r²SCAN run on rhombohedral TaScPb2O6 finished: formation energy per atom = -2.60 eV/atom
r2SCAN+rVV10 run on Ga4BaO7 (C2/c) finished: formation energy per atom = -2.33 eV/atom
HSE06+D3 run on CuSbSe2 (Pnma) finished: formation energy per atom = -0.18 eV/atom [expt.: formation enthalpy = -98.5 kJ/mol (298 K, EMF)]
r2SCAN+rVV10 run on Sr2Cu6P5 (I4/mmm) finished: formation energy per atom = -0.54 eV/atom
r²SCAN run on In2CuKS4 (I-4) finished: formation energy per atom = -0.77 eV/atom
r²SCAN run on ordered Sn0.5Si0.5F3 (P3) finished: formation energy per atom = -3.02 eV/atom
r²SCAN run on ordered Zr0.5Ti0.5Nb4 (R3m) finished: formation energy per atom = 0.05 eV/atom
r²SCAN run on Ge3SeS2 (P3m1) finished: formation energy per atom = -0.17 eV/atom
r2SCAN+D4 run on Pt2TeI2 (I-4m2) finished: formation energy per atom = -0.23 eV/atom
r2SCAN+rVV10 run on BiAsSe3 (R3m) finished: formation energy per atom = -0.23 eV/atom
r²SCAN run on LaNiAs (P63/mmc) finished: formation energy per atom = -1.17 eV/atom
r2SCAN+rVV10 run on CdNb2Ti (F-43m) finished: formation energy per atom = 0.15 eV/atom
rev-vdW-DF2 run on PbICl (P4/nmm) finished: formation energy per atom = -0.97 eV/atom
r²SCAN run on In2Ca3N4 (C2/m) finished: formation energy per atom = -0.66 eV/atom
r2SCAN+rVV10 run on Sn2PbSeI4 (I4/mcm) finished: formation energy per atom = -0.49 eV/atom
HSE06+D3 run on SbF3 (Pmmn) finished: formation energy per atom = -2.31 eV/atom [expt.: SbF3 (orthorhombic, Ama2): formation enthalpy = -915.5 kJ/mol (298 K)]
PBEsol run on ordered Sr0.5Ca0.5Au (Fm-3m) finished: formation energy per atom = -0.69 eV/atom
HSE06 run on Ba3TaCuAs4 (P21/m) finished: formation energy per atom = -0.99 eV/atom
r2SCAN+rVV10 run on TlLaSnTe3 (Imm2) finished: formation energy per atom = -0.94 eV/atom
PBE run on HfTiN2 (I41/amd) finished: formation energy per atom = -1.66 eV/atom
r2SCAN+rVV10 run on Na2BiCuBr6 (R3) finished: formation energy per atom = -1.09 eV/atom
r2SCAN+rVV10 run on NbSBr3 (C2) finished: formation energy per atom = -0.98 eV/atom
r2SCAN+rVV10 run on Pb2BaSb (P4/mmm) finished: formation energy per atom = -0.53 eV/atom
HSE06 run on chalcopyrite AlAgS2 finished: formation energy per atom = -0.91 eV/atom
r2SCAN+rVV10 run on Pb2Cs2O3 (I2_13) finished: formation energy per atom = -1.43 eV/atom
r²SCAN run on LiF (P4/mmm) finished: formation energy per atom = -3.12 eV/atom [expt.: LiF (cubic, Fm-3m): formation enthalpy = -612.1 kJ/mol (298 K)]
HSE06 run on TaBO4 (I4_1/amd) finished: formation energy per atom = -2.80 eV/atom
r²SCAN run on Cu2Ba3Te (P3m1) finished: formation energy per atom = -0.65 eV/atom
r2SCAN+rVV10 run on BeTe (F-43m) finished: formation energy per atom = -0.46 eV/atom
r²SCAN run on AuCrS2 (R-3m) finished: formation energy per atom = -0.76 eV/atom
r²SCAN run on LiBa2BO3F2 (P-42_1m) finished: formation energy per atom = -3.24 eV/atom
r2SCAN+rVV10 run on YTeCl (C2/m) finished: formation energy per atom = -2.05 eV/atom